DFT results

We ran DFT-PBEsol on Ba3As2P4N8O6 [P-1] (+1.2% uniaxial strain along [001]) and found that its static dielectric constant κ is 12.8.

We ran DFT-PBEsol on Ca4NAsTe [Cmcm] (remark: doubtful) and found that its static dielectric constant κ is 27.7.

When CoH6Y [R-3m, No. 166] is calculated with DFT-r2SCAN, the static dielectric constant κ is 33.2.

When BaLiSScSe2 [Cmcm, No. 63] (+2% biaxial strain in the (100) plane, other dimensions held) is calculated with DFT-PBEsol, the static dielectric constant κ is 20.4.

We ran r2SCAN+D3(BJ) on CaMgO6Sn2 [R3, No. 146] and found that its static dielectric constant κ is 10.1.

We ran DFT-PBEsol on CdMg2S5Zn2 [I-4m2, No. 119] (+3% biaxial strain in the (001) plane, other dimensions held) and found that its static dielectric constant κ is 8.9.

When BrCl3ORbV [P1, No. 1] is calculated with DFT-PBEsol (remark: doubtful), the static dielectric constant κ is 7.4.

When O6Sn2Ti [P-31m, No. 162] is calculated with DFT (LDA), the static dielectric constant κ is 28.1.

We ran DFT-PBEsol on CdF6Pb [R-3, No. 148] and found that its static dielectric constant κ is 7.0.

We ran DFT-PBEsol on Mg5SeTe4 [I-4m2, No. 119] (-2% biaxial strain in the (001) plane) and found that its static dielectric constant κ is 7.8.

We ran DFT-PBEsol on CdGa4P4Se [R3m, No. 160] (+0.5% uniaxial strain along [0001]) (remark: doubtful) and found that its static dielectric constant κ is 12.9.

When SrSc2O4 [P21/m] is calculated with DFT-r2SCAN, the static dielectric constant κ is 15.0.